First-principles data

1. rock-salt HfN (Fm-3m): DFT-PBE formation enthalpy -1.75 eV/atom; vs experimental value: formation enthalpy = -373.6 kJ/mol (cubic, 298 K)